Calculated properties

- O-site vacancy in an amorphous InGaZnO4 model cooled at 3 K/ps, 168-atom sample no. 7: HISS + transition-state theory with r²SCAN prefactors (remark: a learned potential made the glass; not checked against measurements) trap-limited defect diffusivity at 100 °C as log10(D in cm²/s), E_F at the CBM, trapping in charge state 0 -33.9, trap-limited defect diffusivity at 200 °C as log10(D in cm²/s), E_F at the CBM, trapping in charge state 0 -27.0, trap-limited defect diffusivity at 300 °C as log10(D in cm²/s), E_F at the CBM, trapping in charge state 0 -22.4, trap-limited defect diffusivity at 400 °C as log10(D in cm²/s), E_F at the CBM, trapping in charge state 0 -19.2